DFT results

* WOSe (Pmm2): r2SCAN+rVV10 volume per atom 16 Å³ per atom
* orthorhombic sodium hafnium sulfide Na2HfS3 (Fddd, orthorhombic): r2SCANh net magnetic moment μ 0.0 μB/atom